Computed values

We ran DFT-r2SCAN on the (100) surface of CuBe3 (P-4m2) and found that its γ_surf is 2.39 J m-2.